Computed values

Calculations on a neutral Br-on-In antisite defect (site 2 of 2) in CaIn2PbBr6 (R3) (30-atom cell, chemical potentials of the pure elements) with DFT-LDA (remark: doubtful: it includes the strain energy of another functional's geometry) yield a formation energy of 1.35 eV. With r2SCAN meta-GGA, we obtain for substitutional Pt on the Au site in Zr4AuSnC2 (P-6m2) (substitution level 1/4) an energy of substitution of -0.50 eV. When TaN (phase not stated) is measured, the work function is 4.3 eV (film, approximate, gate metal). With optB88-vdW, we obtain for the (11-20) surface of θ-TaN (P-6m2) (7.3 Å film) an electron work function of 4.70 eV. With vdW-DF2, we obtain for LaRuSi2 (P2_1/m) (remark: doubtful: it includes the strain energy of another functional's geometry) a ΔE_f of -0.59 eV per atom.